Computed values

We ran DFT (r2SCAN) on titanium aluminide (P4/mmm) (CuAu-type (L1_0), balanced biaxial tension within (110), zero stress normal to the plane) (remark: past the first instability in r2SCAN) and found that its minimum Ti–Al distance at maximum stress among atoms that are neighbors in the unstrained crystal is 3.28 Å and its longest Ti-Al distance at maximum stress among pairs that are neighbours in the undeformed lattice is 3.28 Å. We ran DFT (r2SCAN) on titanium trialuminide (I4/mmm) (D022 structure, [100] tensile loading, all other stress components relaxed to zero) and found that its minimum Ti–Al distance at maximum stress among atoms that are neighbors in the unstrained crystal is 2.79 Å, its longest Ti-Al distance at maximum stress among pairs that are neighbours in the undeformed lattice is 3.05 Å, its minimum Al–Al distance at maximum stress among atoms that are neighbors in the unstrained crystal is 2.8 Å and its maximum Al-Al distance at maximum stress among pairs that are neighbors at zero strain is 3.03 Å.